DFT results

compound, symmetry, system, functional, remark, result, observed
Y2InN3, "P-3m1, #164", -, MACE-MPA-0 (machine-learned potential), -, lowest optical phonon at the zone centre (negative if imaginary) 76.72 cm⁻¹, -
PtWSe4, P2/m, -, rev-vdW-DF2, -, energy of formation -0.20 eV/atom, -
ordered Hf0.5Zr0.5C, "P4/mmm, #123", -, revTPSS, -, calculated band gap 0.00 eV, -
CGeSi, "P3m1, #156", -, MACE-MPA-0 (machine-learned potential), -, energy of formation 0.33 eV/atom, -
orthorhombic tridymite (SiO2), C2221, +1.6% uniaxial strain along [100], SevenNet-l3i5+D3(BJ) (machine-learned potential), -, "energy relative to the unstrained cell 0.656 meV/atom; uniaxial stress, positive in tension 0.877 GPa", -
cubic LaGaO3, -, -, HSE06@PBE, -, calculated band gap 4.98 eV, "LaGaO3 (orthorhombic perovskite, Pnma): band gap 4.4 eV"
SnPbTeSe, "Cm, #8", -, GGA-PBE, -, calculated band gap 0.30 eV, -
ordered Cd0.5Zn0.5O, "P3m1, #156", -, GGA-PBEsol, -, density 6.242 g/cm³; mean distance to the nearest neighbour 2.040 Å; lattice constant a 3.385 Å; lattice constant c 11.25 Å; mean distance from the Cd site to its 4 nearest neighbours 2.168 Å, -
ScAl2B5As8, "Cm, #8", -, SCAN, doubtful: it includes the strain energy of another functional's geometry, energy of formation -0.03 eV/atom, -
Sn3Si, P3m1, -, PBE+D3, -, volume 32.1 Å³/atom, -
ordered SnS0.5Se1.5, "P3m1, #156", -, r²SCAN, -, calculated smallest direct gap 1.219 eV, -
ScNbO4, "Cmmm, #65", fixed YNbO4 cell, r²SCAN, -, hole mass (harmonic mean over directions) 2.417 m_e, -
Hf2GeNbO8, Pmm2, -, GGA-PBEsol, -, density 8.474 g/cm³; mean distance to the nearest neighbour 1.995 Å; lattice constant a 3.490 Å; lattice constant b 3.528 Å; lattice constant c 10.35 Å; mean distance from the Ge site to its 4 nearest neighbours 1.995 Å, -
BaPbRu2O6, "I-42m, #121", -, GGA-PBEsol, -, density of states within about 0.2 eV of the Fermi level 0.481 states/eV per atom; spin polarisation near the Fermi level -15.34 %; largest spin moment on one atom 0.978 μB, -
ordered Zr0.5Hf0.5Se2, "P4/mmm, #123", -, GGA-PBEsol, doubtful, density of states within about 0.2 eV of the Fermi level 0.349 states/eV per atom, -
In4SeS3, Pm, -, GGA-PBEsol, -, calculated band gap 0.66 eV, -